DFT results

| Formula | Symmetry | Theory | Result |
|---|---|---|---|
| BaCu2Te2 | Pnma | r2SCAN+rVV10 | ratio of bulk to shear moduli (K/G) 2.19; longitudinal speed of sound 3.61 km/s; vt 1.92 km/s; average speed of sound 2.15 km/s; θD 218 K; minimum lattice thermal conductivity 0.48 W/m·K |
| Y6N3SeS2 | C2/m | r²SCAN | Y–N nearest-neighbor distance 2.44 angstrom; Y–S nearest-neighbor distance 2.78 angstrom; Y–Se nearest-neighbor distance 2.83 angstrom |
| Ba3RhIn | C2/m | r²SCAN | real part of the dielectric function at 633 nm 0.96; ε″(633 nm) 14 |
| Ta3Sr2KO10 | P4/mmm | r²SCAN | Ta–O nearest-neighbor distance 1.77 angstrom; Sr–O nearest-neighbor distance 2.61 angstrom; K–O nearest-neighbor distance 3.13 angstrom |
| Ba2Li2AsP | P-6m2 | r2SCAN+rVV10 | electron DOS effective mass 1.3 m_0; effective density of states at the conduction band edge at 300 K 3.7e+19 cm^-3; energy distance from the lowest conduction band to the next 0.27 eV; effective mass (holes) 0.58 m_0; hole density-of-states effective mass 1.1 m_0; effective DOS Nv (T = 300 K) 2.9e+19 cm^-3 |
| ordered Sr4As2.5P0.5 | I-4 | r2SCAN+rVV10 | E_form -1.31 eV/atom |
| SnMnCaBr6 | P-31c | r2SCAN+U+rVV10 | net magnetization 0.00 μB per atom |
| NiNdSi2 | Cmcm | r²SCAN | unscreened intraband plasma energy 4.65 eV; lowest bare plasma energy over all polarisations 3.64 eV; ħω of the lowest plasmon 16.18 eV; solar absorptance of an opaque sample 46 %; visible transmittance T_vis at a film thickness of 10 nm 27 %; spectral width of the indefinite-permittivity range 0.00 eV |
| zeta-Zn13Co | - | r²SCAN | mean Bader effective charge QB of Co -0.40 e; mean Bader effective charge QB of Zn 0.03 e |
| C14H2F10N2 | P21/c | r2SCAN+rVV10 shifted to the HSE06 gap | principal refractive index at 589 nm (axis inclined 8° to c) 1.72; refractive index at 589 nm for light polarized along b 1.75; refractive index at 589 nm nearly normal to the bc plane 2.40 |
| CuPt2ScSr | I-4m2 | r²SCAN | number of electrons in occupied 3d states per Sc atom 1.8; occupied Sc 3d band centre relative to EF -2.88 eV; number of electrons in occupied 5d states per Pt atom 9.2; occupied Pt 5d band centre relative to EF -3.47 eV; number of electrons in occupied 3d states per Cu atom 9.8; occupied Cu 3d band centre relative to EF -2.64 eV |
| CuSO4·H2O | P-1 | r2SCAN+rVV10 | spacing between the uppermost valence band and the next one of like spin 0.08 eV |
| monostrontium ruthenate | P21/m | r²SCAN | electron DOS effective mass 14 m_0; effective density of states at the conduction band edge at 300 K 1.3e+21 cm^-3; splitting between the lowest CB and the next like-spin CB 0.00 eV; effective mass (holes) 2.3 m_0; hole density-of-states effective mass 5.3 m_0; effective DOS Nv (T = 300 K) 3e+20 cm^-3 |
| PtCo3V2 | Cmmm | r²SCAN | density of states at the Fermi level with spin-orbit coupling 0.68 per eV per atom; cohesive energy Ec including the spin-orbit interaction 4.87 eV/atom |
| SnYb2Ge2 | P4/mbm | r²SCAN | mean Bader effective charge QB of Yb 1.37 e; mean Bader effective charge QB of Sn -0.43 e; mean Bader effective charge QB of Ge -1.16 e |
| IrSr6Ba2 | Fm-3m | r²SCAN | Js 0.012 T; degree of spin polarisation at the Fermi energy -11 % |
| ScPt2ZnGa2 | P-3m1 | r²SCAN | spectral width of the indefinite-permittivity range 0.00 eV; mean ε2 over 800–2500 nm (interband only, no Drude term) 31 |
| Re2Fe2Ca3O12 | P1 | HSE06 | calculated VBM–CBM gap 0.96 eV |
| Al6Ag6Y | Immm | r²SCAN | real part of the dielectric function at 633 nm -3.3; ε″(633 nm) 26 |
| RhV3Ta4 | P4/mmm | r²SCAN | number of electrons in occupied 5d states per Ta atom 4.0; occupied Ta 5d band centre relative to EF -2.10 eV; number of electrons in occupied 3d states per V atom 4.0; occupied V 3d band centre relative to EF -1.30 eV; number of electrons in occupied 4d states per Rh atom 8.1; occupied Rh 4d band centre relative to EF -3.69 eV |
| Pd8Si2As | C2/m | r²SCAN | D(EF) 0.35 per eV per atom |
| Tl2MgPu3O12 | P-1 | r2SCAN+U | atomic volume 17.3 Å³/atom |
| CuRu5Si4 | P4/mmm | r²SCAN | ωp 5.23 eV; Fermi-surface rms average of vF 4.68 ×10⁵ m/s; figure of merit ρ0λ 10.6 ×10⁻¹⁶ Ω m²; smallest principal plasma frequency 2.99 eV; ħω_p (max) 6.05 eV; resistivity scaling figure of merit ρλ for the best axis 8.11 ×10⁻¹⁶ Ω m² |
| C16H20BrN | P21 | r2SCAN+rVV10 shifted to the HSE06 gap | refractive index in the long-wavelength limit 1.74; high-frequency dielectric constant 3.02; refractive index n (λ = 589 nm) 1.78; zero-frequency electronic birefringence Δn(0) 0.274; birefringence Δn at 589 nm 0.321; Abbe no. 25 |
| AgAc2RbS4 | Cmcm | r2SCAN+rVV10 | atomic volume 29.3 Å³/atom |
| UScO4 | P21/c | r2SCAN+U | net magnetization 0.00 μB per atom |
| zirconium diphosphate | P21/c | r²SCAN | mean Zr Bader volume 10.0 Å3; mean P Bader volume 2.8 Å3; mean O Bader volume 17.2 Å3 |
| MgAuSe2O6 | C2/m | HSE06 | calculated smallest valence-to-conduction band separation at the same k-point 2.34 eV; calculated band gap in the presence of spin-orbit coupling 2.24 eV |
| PtCaO3 | Pnma | r²SCAN | energy above the convex hull 52 meV/atom; cohesion energy 5.00 eV/atom; volumetric mass density 8.13 g cm⁻³; ΔEf with SOC -1.759 eV/atom |
| Rb3P2Br9 | P-3m1 | r2SCAN+rVV10 | energy above the convex hull 0.0 meV/atom; cohesion energy 2.73 eV/atom; volumetric mass density 3.99 g cm⁻³ |
| Ir2ZrHfCa | I-4m2 | r²SCAN | single-crystal elastic constant C11 159 GPa; single-crystal elastic constant C12 116 GPa; single-crystal elastic constant C13 101 GPa; single-crystal elastic constant C33 199 GPa; single-crystal elastic constant C44 29.8 GPa; single-crystal elastic constant C66 54.3 GPa |
| Rb2CdI2Cl2 | I4/mmm | r2SCAN+rVV10 shifted to the HSE06 gap | real part of the refractive index at 589 nm with the electric field perpendicular to c 1.84; nc(589 nm) 1.95 |